Crystal; Space group; System; Functional; Remark; Result
GaNbO₄; C2/m, no. 12; -; r²SCAN; -; magnetic moment per atom 0.00 μB per atom
LaMnGaO₅; Pbam, no. 55; -; r²SCAN+U; -; "phonon mean free path at 50% cumulative lattice thermal conductivity at 300 K (BTE, r2SCAN+U) 120.2 nm; r2SCAN+U BTE 4ph share of heat-carrying phonon scattering at T = 300 K 2.4 %"
Cu₂HfGa; Fm-3m, no. 225; spin-orbit: if heavy; Eliashberg theory (on r²SCAN's linear response, with PBEsol's spin-orbit correction); -; "r2SCAN superconducting coherence length in the clean limit, including any spin-orbit correction 3075 nm; λ_ep⟨(ħω)²⟩ in r²SCAN, including any correction for spin–orbit coupling 71 meV²"
Sc₃Ni₃Zn; Cmcm, no. 63; -; r²SCAN with the coupling to phonons; -; linear specific heat coefficient γ_el (r2SCAN, incl. any SOC correction) 12.09 mJ/(mol K²)
Ba₃TeO₆; R-3, no. 148; -; r²SCANh; -; magnetic moment per atom 0.00 μB per atom
Tl₂Se; P-3m1, no. 164; (01-12) slab; r²SCAN+rVV10; perhaps lowered by a distortion; specific surface energy 0.28 J m⁻²
double perovskite Sr₂ScNbO₆; P2₁/c, no. 14; -; r²SCAN+rVV10; -; "G 89 GPa; Young modulus 227 GPa"
NaGe2N3; Cmc21; -; Boltzmann equation in r²SCAN; -; "Wigner coherence term as a fraction of the total lattice thermal conductivity at 300 K (r2SCAN, Boltzmann transport) 0.98 %; lattice thermal conductivity anisotropy ratio κ_max/κ_min at 300 K (BTE, r2SCAN) 1.31; lattice thermal conductivity along the least conductive direction at 300 K (BTE, r2SCAN) 25.00 W m-1 K-1; mean fractional phonon linewidth at T = 300 K from r²SCAN Boltzmann transport calculations 0.72 %; average κ_L (r2SCAN, 300 K) 29.76 W m-1 K-1"